Simulation summary

## thermal ALD of Rh on Rh(211) from Rh(cod)Cp, then H2O, doses: 10 Pa for 2 s then 100 Pa for 10 s, with 5 s purges, cod: 1,5-cyclooctadiene
a mean-field microkinetic model on r²SCAN+rVV10//rev-vdW-DF2 (worse than guessing on published processes) results
remark: this model missed its lab check; every site acts as a step edge in the model; the precursor already loosens a ligand as it lands; the model has no sink for the precursor's carbon, so any that stays limits growth; the slab's lower magnetic state isn't used; self-limited growth
net number of Rh atoms deposited per unit area per cycle at 300 °C: 1.6 atoms/nm²
net number of Rh atoms deposited per unit area per cycle at 400 °C: 1.5 atoms/nm²